Calculated properties

the Rb + Xe system (two neutral atoms in free space) (most stable electronic state found, E = 0 for the dissociated atoms) was studied in scalar-relativistic MP2 (remark: not checked against measurements), where its pair interaction energy at an interatomic distance of 0.9 Å equals 398.8 eV, its pair interaction energy at an interatomic distance of 1 Å equals 269.6 eV, its pair interaction energy at an interatomic distance of 1.1 Å equals 188.5 eV, its pair interaction energy at an interatomic distance of 1.2 Å equals 134.1 eV, its pair interaction energy at an interatomic distance of 1.3 Å equals 96.77 eV and its pair interaction energy at an interatomic distance of 1.4 Å equals 70.80 eV.